crystal & space group & theory & E$_{mix}$ (ref. AlSiP and GaSiP, both R3m) [meV per atom] \\
\hline
Al1 Ga5 P6 Si6 & #8 & HSE06 hybrid DFT & -2.510 \\